ordered Mg₀.₇₅Cd₀.₂₅O [Pm3̄m, #221] ((001)-plane biaxial strain: -1%) was studied in BLYP, where its ΔE vs. the undeformed cell equals 1.794 meV atom⁻¹ and its mean biaxial stress (tension positive) equals -2.550 GPa.